## CH3CH2I* on F-precovered Rh(111), 9.9 F nm⁻², 1.01 nm² surface supercell
rev-vdW-DF2 results
shortest I–Rh bond length between adsorbate and surface: 2.69 angstrom
d_C–H of the adsorbed species: 1.10 angstrom
d(C–C) in the adsorbate: 1.50 angstrom
d_C–I of the adsorbed species: 2.24 angstrom